Q: What does r²SCAN+U give for pyroxene NaGe2VO6?
A: The root-mean-square displacement of Na along one axis at 298 K is 0.110 Å, the root-mean-square displacement of Ge along one axis at 298 K is 0.066 Å, the root-mean-square displacement of V along one axis at 298 K is 0.065 Å and the root-mean-square displacement of O along one axis at 298 K is 0.087 Å.